Calculations on the etch step NF3(g) → 3 F (each on 1 Ga) + N (on 1 N), which frees N2 (NF3 breaking its N-F bond) on adsorbate-free GaN(10-10) (0.99 nm² cell) with r2SCAN+rVV10 (remark: charges from the smooth valence density) yield a total QTAIM charge of the gas-derived atoms at the transition state of -0.10 e and a net Bader charge on the atoms originating from the gas, with the products adsorbed of -1.96 e.
With rev-vdW-DF2//r2SCAN+rVV10, we obtain for H2 adsorbed on a full inhibitor layer of methoxytrimethylsilane (bound by SiMe3(OMe) → SiC4H11O* + ½ H2; 2.6 per nm²) on bare Mo(110) slab (1.54 nm² cell) (remark: r2SCAN+rVV10 missed its lab check on layers' densities and losses; the adsorbed molecule has a nearly broken bond) an E_ads of the molecule (negative = bound) of -0.39 eV.
With r2SCAN+rVV10, we obtain for the reaction O-SiH2(NEt2)* + H → O-SiH2(NEtCHMe)* + H2 (hydrogen abstraction by a radical; following O-H* + SiH2(NEt2)2 → O-SiH2(NEt2)* + HNEt2; the grafted Si is bonded to one O of the surface) on α-cristobalite SiO2(101) with 4.9 single silanols per nm² (1.63 nm² cell) a calculated HOMO–LUMO gap of the thin slab before reaction (including surface states) of 5.18 eV, a calculated E_gap (thin slab, incl. surface states, TS) of 2.31 eV and a calculated thin-slab Eg including surface states after reaction and desorption of any gaseous byproduct of 2.38 eV.
Calculations on In on Al's site in wurtzite AlN in P63mc (neutral, 1e20 defects/cm³) with PBEsol (partly with r2SCAN force constants) + T-matrix and Boltzmann transport (remark: the same calculation in r2SCAN missed its lab check) yield a mean defect scattering rate of 2 THz phonons of 3.1 ns⁻¹, a mean defect scattering rate of 3 THz phonons of 61 ns⁻¹, a mean defect scattering rate of 4 THz phonons of 450 ns⁻¹, a mean defect scattering rate of 6 THz phonons of 70 ns⁻¹, a mean defect scattering rate of 8 THz phonons of 76 ns⁻¹ and a mean defect scattering rate of 12 THz phonons of 67 ns⁻¹.
With RPBE + transition-state theory with a kT/h prefactor, we obtain for host Zn-O bond close to the interface of an amorphous HfO2 film on amorphous InGaZnO4 (0.4 Å into the amorphous HfO2 from interface 1, total charge 0, reaction: among the atoms of Zn-O + HF, a step that breaks Ga-O, Ga-O, Zn-O, Zn-O, O-H, Hf-O and Hf-O and forms Zn-O, O-H and Hf-O) (remark: one path at one site in one model; a more direct path may be much lower; more than one step, with one saddle converged; not checked against measurements) a log10 of the ZPE-corrected forward rate constant in s⁻¹ at 125 °C of -6.9, a log10 of the ZPE-corrected forward rate constant in s⁻¹ at 400 °C of 1.4, a log10 of the ZPE-corrected reverse rate constant in s⁻¹ at 125 °C of -6.5 and a log10 of the ZPE-corrected reverse rate constant in s⁻¹ at 400 °C of 1.7.
With transition-state theory on ωB97M-V//r2SCAN+rVV10 with a CCSD(T) cluster correction, we obtain for the reaction Si-H* + AlCl3 → Si-AlCl2* + HCl (ligand exchange on a hydrogen-ended surface) on Si(100)-(2×1), with one H on each dimer atom (1.18 nm² cell) (remark: not checked against measurements; the products lie above the transition state) a log10 k_ads→TS (k in s⁻¹) at 300 °C of -1.5 and a log10 k_ads→TS (k in s⁻¹) at 400 °C of 0.6.
With r²SCAN, we obtain for Au2InGa2 in P63/mmc (remark: not checked against measurements) a ρ₀λ product along a (constant mean free path approximation) of 10.4 ×10⁻¹⁶ Ω m², a ρ₀λ product along c (constant mean free path approximation) of 19.5 ×10⁻¹⁶ Ω m² and a direction-averaged ρ₀λ product (constant mean free path approximation) of 12.3 ×10⁻¹⁶ Ω m².
Calculations on a free-standing [001] NW (diameter 1.03 nm) of tetragonal WSi2 in I4/mmm, No. 139 (48 atoms per repeat, as W16Si32, 300 K, current along the wire) with PBEsol + non-self-consistent spin-orbit coupling on rescaled r2SCAN geometries (remark: not checked against measurements) yield a Sharvin conductance at a Fermi-level offset of -0.2 eV of 8.93 G₀, a Sharvin conductance at a Fermi-level offset of -0.1 eV of 7.00 G₀, a Sharvin conductance at a Fermi-level offset of +0.1 eV of 5.56 G₀ and a Sharvin conductance at a Fermi-level offset of +0.2 eV of 5.39 G₀.